Computed values

* 1T-SSeSn: r2SCAN+rVV10 magnetic moment 0.00 Bohr magnetons per atom
* F4Hg2Pd [Immm]: HSE06 computed min. direct gap 2.92 eV
* ordered CsBr2.5Cl0.5 [P2_1/m]: an independent-particle absorption spectrum (r2SCAN+rVV10, shifted to HSE06's gap) Δn at 589 nm 0.796, index of refraction n for 589 nm light 2.13, computed absorption onset offset E_onset − E_g 0.08 eV
* SeTa2 [P4/nmm]: r2SCAN density ρ 12.50 g/cm^3, energy relative to the most stable decomposition products 6 meV per atom, cohesive energy (E_coh) 6.67 eV/atom, density of states at the Fermi level 0.68 per eV per atom
* Rb2TeI2Cl4 [P-1]: r2SCAN, of the electrons alone, at long wavelengths birefringence 0.383, n 1.968
* CuInO3SSr2 [P4/nmm]: the Wannier-Mott model (on r2SCAN's masses and permittivity) effective Bohr radius of the Mott-Wannier exciton 12.1 Å, excitonic binding energy E_B from the Mott–Wannier model 0.120 eV
* K2O (dipotassium oxide) [P-62m]: DD-r2SCANH smallest vertical gap relative to the band gap E_g, both from DD-r2SCANH 0.00 eV
* TlMgCl3 (thallium magnesium chloride) [P6_3/mmc]: r2SCAN+rVV10 density ρ 4.55 g/cm^3, energy relative to the most stable decomposition products 16 meV per atom, cohesive energy (E_coh) 3.46 eV/atom
* PPt5Zn [P4/mmm]: r2SCAN magnetic moment 0.00 Bohr magnetons per atom
* TlBaScBr6 [Pc]: r2SCAN+rVV10 dn_avg/dP 51.72 10⁻³ per GPa, maximum stress-optic coefficient 19.19 per TPa, maximum M_2 (longitudinal acoustic mode) 117.8 10⁻¹⁵ s³/kg, Brillouin figure (n⁷p²/ρv)_max 871.4 10⁻⁹ m² s/kg
* CsF3Hg2 [P-6m2]: r2SCAN+rVV10 enthalpy of formation -1.65 eV/atom
* rutile palladium dioxide, spin-unpolarized: r2SCAN+rVV10 density ρ 7.23 g/cm^3, cohesive energy (E_coh) 3.84 eV/atom, density of states at the Fermi level 0.653 per eV per atom; vs lab value: PdO2 (rutile, P42/mnm): density 7.44 g/cm³ (powder, pycnometric)